DFT results

tetragonal vanadium germanide (V5Ge3) (P4/mmm) by r2SCAN → theoretical E_g 0.00 eV [expt.: V5Ge3 (I4/mcm): band gap = 0 eV (metallic, no gap)]